formula, space group, functional, calculated band gap Eg [eV]
SnKP, P-6m2, HSE, 1.33
Zn2NaKP2, P-3m1, HSE, 1.79